Calculated properties

Crystal, Space group, System, Functional, Bader charge of N (ground state) [e], Change in the Bader charge of N (from the perfect crystal) [e]
beta-Si3N4, P63/m, "Mg on Si's site next to a vacancy of N, charge +1, on the N site with 3 Si at 1.73 Å, atom: N with 2 Si at 1.65 to 1.66 Å and 1 Mg at 1.90 Å, 1.9 Å from the defect", r²SCAN, -2.29, 0.02